First-principles data

| crystal | system | theory | remark | change on doping in the vacuum-level step (polarization's positive face minus polarization's negative face) [eV] |
|---|---|---|---|---|
| freestanding ZrO₂ membrane with (001) faces and 6 cation layers, derived from the polar oIII polymorph (Pca2_1) | P along [001], 1×2 supercell, 2 each of OH⁻ on the (+) polar surface and H⁺ on the (−) polar surface, Zr-site doping with 1 Sr plus 1 O vacancy per 53 Å² supercell, Sr in cation layer 1 counted from the (+) surface | r²SCAN on r²SCAN+rVV10 geometries | not checked against measurements; sensitive to the arrangement of H | 0.58 |
| freestanding ZrO₂ membrane with (001) faces and 6 cation layers, derived from the polar oIII polymorph (Pca2_1) | polar axis c, 1×2 cell, with 2 × (OH⁻ added on the positive face and H⁺ added on the negative face), doped with 2 N for O and 1 O vacancy per 53 Å² cell, dopants in the outermost cation layer at the polarization's positive face | LDA on r²SCAN+rVV10 geometries | not checked against measurements; includes a lasting rearrangement of the host; sensitive to the arrangement of H | 0.53 |
| freestanding Hf₀.₅Zr₀.₅O₂ membrane with (001) faces and 6 cation layers, derived from the polar oIII polymorph (Pca2_1) | polar axis c, Hf and Zr in alternate planes, 1×2 cell, with 2 × (OH⁻ added on the positive face and H⁺ added on the negative face), doped with 1 La for Hf and 1 interstitial H per 53 Å² cell, dopants in the outermost cation layer at the polarization's positive face | r²SCAN on r²SCAN+rVV10 geometries | not checked against measurements; sensitive to the arrangement of H | -0.54 |
| a free-standing (001) film of 6 cation layers cut from polar orthorhombic (Pca21) HfO2 | polar axis c, 1×2 cell, with 2 × (OH⁻ added on the positive face and H⁺ added on the negative face), doped with 1 Ca for Hf and 1 O vacancy per 52 Å² cell, dopants in the middle layers | r²SCAN+rVV10 | not checked against measurements; sensitive to the arrangement of H; its sign can depend on which middle layer the dopants took | -1.43 |
| freestanding Hf₀.₅Zr₀.₅O₂ membrane with (001) faces and 6 cation layers, derived from the polar oIII polymorph (Pca2_1) | polar axis c, Hf and Zr in alternate planes, 1×2 cell, with 2 × (OH⁻ added on the positive face and H⁺ added on the negative face), doped with 1 Sr for Hf and 1 O vacancy per 53 Å² cell, dopants in the middle layers | PBEsol on r²SCAN+rVV10 geometries | not checked against measurements; the doped film is only metastable; sensitive to the arrangement of H; its sign can depend on which middle layer the dopants took | -0.40 |
| freestanding HfO₂ membrane with (001) faces and 6 cation layers, derived from the polar oIII polymorph (Pca2_1) | polar axis c, 1×2 cell, with 2 × (OH⁻ added on the positive face and H⁺ added on the negative face), doped with 1 Ta for Hf and 1 N for O per 52 Å² cell, dopants in the outermost cation layer at the polarization's negative face | r²SCAN+rVV10 | not checked against measurements; includes a lasting rearrangement of the host; sensitive to the arrangement of H | -1.50 |
| a free-standing (001) film of 6 cation layers cut from polar orthorhombic (Pca21) HfO2 | polar axis c, 1×2 cell, with 2 × (OH⁻ added on the positive face and H⁺ added on the negative face), doped with 1 Ti for Hf per 52 Å² cell, dopants in the outermost cation layer at the polarization's positive face | PBEsol on r²SCAN+rVV10 geometries | not checked against measurements; sensitive to the arrangement of H | -0.11 |
| a free-standing (001) film of 6 cation layers cut from polar orthorhombic (Pca21) HfO2 | polar axis c, 1×2 cell, with 2 × (OH⁻ added on the positive face and H⁺ added on the negative face), doped with 2 Sm for Hf and 1 O vacancy per 52 Å² cell, dopants in the middle layers | r²SCAN+rVV10 | not checked against measurements; the doped film is only metastable; sensitive to the arrangement of H; its sign can depend on which middle layer the dopants took | -1.46 |
| freestanding HfO₂ membrane with (001) faces and 6 cation layers, derived from the polar oIII polymorph (Pca2_1) | polar axis along c, 1×2 cell of 52 Å² with 2 Lu on Hf sites in the middle layers, 1 O vacancy, and 2 each of OH⁻ added on the positive face and H⁺ on the negative face | PBEsol on r²SCAN+rVV10 geometries | not checked against measurements; sensitive to the arrangement of H; its sign can depend on which middle layer the dopants took | -1.39 |
| a free-standing (001) film of 6 cation layers cut from polar orthorhombic (Pca21) Hf0.5Zr0.5O2 | polar axis c, Hf and Zr in alternate planes, 1×2 cell, with 2 × (OH⁻ added on the positive face and H⁺ added on the negative face), doped with 1 Si for Hf per 53 Å² cell, dopants in the outermost cation layer at the polarization's positive face | r²SCAN on r²SCAN+rVV10 geometries | not checked against measurements; sensitive to the arrangement of H | -0.15 |
| freestanding HfO₂ membrane with (001) faces and 6 cation layers, derived from the polar oIII polymorph (Pca2_1) | polar axis c, 1×2 cell, with 2 × (OH⁻ added on the positive face and H⁺ added on the negative face), doped with 1 La for Hf and 1 F for O per 52 Å² cell, dopants in the middle layers | r²SCAN+rVV10 | not checked against measurements; sensitive to the arrangement of H; its sign can depend on which middle layer the dopants took | -1.12 |
| a free-standing (001) film of 6 cation layers cut from polar orthorhombic (Pca21) HfO2 | polar axis c, 1×2 cell, with 2 × (OH⁻ added on the positive face and H⁺ added on the negative face), doped with 1 Al for Hf and 1 F for O per 52 Å² cell, dopants in the middle layers | PBEsol on r²SCAN+rVV10 geometries | not checked against measurements; sensitive to the arrangement of H; its sign can depend on which middle layer the dopants took | 0.03 |